DFT results

the exchange reaction RhCl(PF3)2(g) + AlH3(g) → RhH(PF3)2(g) + AlH2Cl(g) was studied in ωB97X-D3(BJ), where its reaction entropy ΔSr (298 K, 1 bar) equals 18.8 J/(mol K) and its ZPE correction to ΔH_rxn equals 3.3 kJ/mol.